First-principles data

formula & space group & method & static dielectric constant κ \\
\hline
ZnCrTiS4 & Imma & r2SCAN+U and HSE06 & 11.7 \\
HgCd$_3$Te$_4$ & P$\bar{4}$m2 & r2SCAN and r2SCAN+rVV10 & 13.0 \\
BaAu$_2$S$_2$ & I4$_1$/amd & r2SCAN and r2SCAN+rVV10 & 13.1 \\
SnV$_2$O$_7$ & Pa$\bar{3}$ & r2SCAN meta-GGA & 8.7 \\
CrSb(PO$_4$)$_2$ & P2$_1$/m & r2SCAN+U and HSE06 & 11.6 \\
Cs$_2$MgCl$_4$ & Pnma & r2SCAN and r2SCAN+rVV10 & 7.2 \\
MgCdS2 & I-42d & r2SCAN meta-GGA & 7.5 \\
MgHg$_2$Te$_3$ & Cmc2$_1$ & r2SCAN and r2SCAN+rVV10 & 14.3 \\
BaTmFe4O7 & P21 & r2SCAN+U and HSE06 & 15.4 \\
CuScTe$_2$ & R3m & r2SCAN and r2SCAN+rVV10 & 19.9 \\
stannite CuZn2GaSe4 & I-42m & r2SCAN meta-GGA & 10.4 \\
Ag$_2$CuF$_6$ & P2$_1$/c & PBEsol+U & 7.0 \\
MnHf(AsO$_4$)$_2$ & I$\bar{4}$m2 & r2SCAN+U and HSE06 & 11.6 \\
ZnGaAlSe$_4$ & I$\bar{4}$ & r2SCAN meta-GGA & 9.1 \\
Dy$_2$VO$_5$ & P2$_1$/c & r2SCAN+U and HSE06 & 15.9 \\
Ba$_2$CrNbS$_6$ & C2/m & r2SCAN and HSE06 & 44.1 \\